First-principles data

1. amorphous InGaZnO4, O atom (bonded to 2 In, 1 Ga and 1 Zn at 1.85 to 2.43 Å), defect-free, quenched sample 6: r2SCAN meta-GGA (remark: such values missed their lab check; a learned potential made the glass) NQCC C_Q for ¹⁷O 2.77 MHz, EFG tensor asymmetry 0.29